formula	space group	system	functional	remark	result
neodymium gold zinc silicide (Nd2AuZnSi2)	P-6m2	-	SevenNet-0 (machine-learned potential)	-	lowest optical phonon at the zone centre (negative if imaginary) 54.34 cm⁻¹
SnSb2Te4	R-3m	-	rVV10	-	lowest optical phonon at the zone centre (negative if imaginary) 32.96 cm⁻¹
Mg3Se2Te	I-4m2	-	DFT-PBEsol	-	lowest optical phonon at the zone centre (negative if imaginary) 53.02 cm⁻¹; mean electronic relative permittivity 5.093; lattice thermal conductivity across the c axis at 300 K 9.339 W/(m K); long-wavelength refractive index (mean over directions) 2.257; birefringence (extraordinary less ordinary index) 0.004
Ru2RhAl3 intermetallic	P4/mmm	-	DFT (r2SCAN)	-	lowest optical phonon at the zone centre (negative if imaginary) 123.6 cm⁻¹
1T-VTe2	P-3m1	+6.75% shear strain between [1-100] and [11-20]	rVV10	-	lowest optical phonon at the zone centre (negative if imaginary) 95.75 cm⁻¹
LiAlS2	R-3m	-	PET-MAD-S 1.6 (machine-learned potential)	-	lowest optical phonon at the zone centre (negative if imaginary) -140.4 cm⁻¹
SrCuPdGa2 intermetallic	I-4m2	-	DFT-PBEsol	-	lowest optical phonon at the zone centre (negative if imaginary) 39.36 cm⁻¹
beryllium zinc oxide (BeZn3O4)	I-42m	pressure: 7.5 GPa	SevenNet-0 (machine-learned potential)	-	lowest optical phonon at the zone centre (negative if imaginary) 136.4 cm⁻¹
Nb3Cr intermetallic	P4/mmm	-	SevenNet-l3i5 (machine-learned potential)	-	lowest optical phonon at the zone centre (negative if imaginary) 73.34 cm⁻¹
ordered Mg0.5Hg0.5Te	I-42d	-	PET-OMat-S (machine-learned potential)	-	lowest optical phonon at the zone centre (negative if imaginary) 26.75 cm⁻¹; mean lattice thermal conductivity at 300 K 1.106 W/(m K); lattice thermal conductivity across the c axis at 300 K 1.135 W/(m K); lattice thermal conductivity along the c axis at 300 K 1.047 W/(m K); mean lattice thermal conductivity at 300 K with a single isotope of each element 1.114 W/(m K)
Sn4SSeTe2	R-3m	on the lattice of Pb4SSeTe2	DFT (LDA)	-	lowest optical phonon at the zone centre (negative if imaginary) -65.75 cm⁻¹
Sc2CSb	P63/mmc	keeping the Ti2CSb lattice	DFT (r2SCAN)	-	lowest optical phonon at the zone centre (negative if imaginary) 90.69 cm⁻¹
cadmium tin selenide (Cd4SnSe5)	I4/mmm	-	DFT (r2SCAN)	-	lowest optical phonon at the zone centre (negative if imaginary) 34.30 cm⁻¹
Cd3HgSe2STe	Cm	-	PET-OMat-S+D3(BJ) (machine-learned potential)	-	lowest optical phonon at the zone centre (negative if imaginary) 14.60 cm⁻¹
CdPb4S2Se3	Imm2	keeping the CdHg4S2Se3 lattice	DFT (r2SCAN)	-	lowest optical phonon at the zone centre (negative if imaginary) -109.3 cm⁻¹
francium lanthanum fluoride (Fr3LaF6)	I4/m	-	PET-MAD-S 1.6+D3(BJ) (machine-learned potential)	-	lowest optical phonon at the zone centre (negative if imaginary) 13.88 cm⁻¹
InGaB2As4	Amm2	-	DFT-PBEsol	-	lowest optical phonon at the zone centre (negative if imaginary) 40.23 cm⁻¹
thallium cadmium zinc fluoride (Tl2CdZnF6)	P4/mmm	-	SevenNet-0 (machine-learned potential)	-	lowest optical phonon at the zone centre (negative if imaginary) 17.98 cm⁻¹
gold iodide (AuI)	C2/m	-	optB88-vdW	-	lowest optical phonon at the zone centre (negative if imaginary) 32.07 cm⁻¹
SiBr2Cl	C2/m	at 1.5 GPa	MACE-MPA-0+D3(BJ) (machine-learned potential)	-	lowest optical phonon at the zone centre (negative if imaginary) 28.91 cm⁻¹
Ti3Ni3GeSi2	P-62m	-	PET-OMat-S (machine-learned potential)	-	lowest optical phonon at the zone centre (negative if imaginary) 118.3 cm⁻¹
TiV2Cr intermetallic	P4/mmm	-	MACE-MPA-0 (machine-learned potential)	-	lowest optical phonon at the zone centre (negative if imaginary) 105.6 cm⁻¹
rubidium magnesium rhodium hydride (RbMgRhH6)	F-43m	-	MACE-MPA-0 (machine-learned potential)	-	lowest optical phonon at the zone centre (negative if imaginary) -340.8 cm⁻¹
LuCuGe	P63mc	-	DFT (r2SCAN)	-	lowest optical phonon at the zone centre (negative if imaginary) 98.68 cm⁻¹
PdAg7 intermetallic	Fm-3m	-	HISS	-	lowest optical phonon at the zone centre (negative if imaginary) 70.80 cm⁻¹
B11 TiCu	-	under biaxial strain of -1.5% in the (110) plane	DFT (r2SCAN)	-	lowest optical phonon at the zone centre (negative if imaginary) 174.8 cm⁻¹
rubidium potassium thallium chloride (Rb2KTlCl4)	P2/m	keeping the Rb2KTlBr4 lattice	DFT (r2SCAN)	-	lowest optical phonon at the zone centre (negative if imaginary) 16.07 cm⁻¹; mean electronic relative permittivity 2.420; long-wavelength refractive index (mean over directions) 1.556
Ir5Pt	Cmmm	-	DFT-PBEsol	-	lowest optical phonon at the zone centre (negative if imaginary) 114.7 cm⁻¹
CoPd2Ni intermetallic	P4/mmm	-	hybrid DFT (HSE06)	doubtful: it relaxed to a cell whose proportions differ from the given one's by over 8%	lowest optical phonon at the zone centre (negative if imaginary) 113.6 cm⁻¹
CsPdBr3	C2/m	+3% biaxial strain in the (100) plane	r²SCAN+D3(BJ)-ATM	-	lowest optical phonon at the zone centre (negative if imaginary) 22.72 cm⁻¹; mean electronic relative permittivity 3.561; long-wavelength refractive index (mean over directions) 1.887
yttrium silver sulfide (YAgS2)	C2	-	DFT (r2SCAN)	-	lowest optical phonon at the zone centre (negative if imaginary) 42.74 cm⁻¹; mean lattice thermal conductivity at 300 K 1.177 W/(m K); mean lattice thermal conductivity at 300 K with a single isotope of each element 1.179 W/(m K)
Sr2AgMg intermetallic	Amm2	-	vdW-DF	-	lowest optical phonon at the zone centre (negative if imaginary) 67.08 cm⁻¹